DFT results

We ran ωB97X-D3(BJ) on the protonolysis reaction GeCl(OCH3)3(g) + CH3OH(g) → Ge(OCH3)4(g) + HCl(g) and found that its ΔS‡ (298 K, 1 bar, singlet path, vs. separated reactants) is -176.6 J/(mol K) and its vibrational zero-point component of Δ‡H on the singlet PES referenced to the separated reactants is 2.4 kJ/mol.
We ran ωB97X-D3(BJ) on the protonolysis reaction SiH2(OCH3)2(g) + H2(g) → SiH3OCH3(g) + CH3OH(g) and found that its ΔS‡ (298 K, 1 bar, singlet path, vs. separated reactants) is -123.7 J/(mol K) and its vibrational zero-point component of Δ‡H on the singlet PES referenced to the separated reactants is 12.1 kJ/mol.